First-principles data

partially F-substituted Ge(100)-(2×1):H (one H per dimer atom, 4.7 H nm⁻² exchanged for F), removal of one surface atom as GeF2(g), lateral cell area of 1.28 nm² | RPBE//r2SCAN+rVV10 (remark: not checked against measurements; an upper bound) | removal energy (at the easiest site found, with any ligands taken from the surface): 1.53 eV